Mo on In's site in InAl7N8 (Cm) (an ordered alloy) was studied in HSE06, where its r_min(Mo–N), charge state q = +3 equals 1.85 Å, its off-center displacement of Mo (charge state +3) equals 0.04 Å, its r_min(Mo–N), charge state q = +2 equals 1.89 Å, its off-center displacement of Mo (charge state +2) equals 0.06 Å, its r_min(Mo–N), charge state q = +1 equals 1.96 Å and its off-center displacement of Mo (charge state +1) equals 0.10 Å.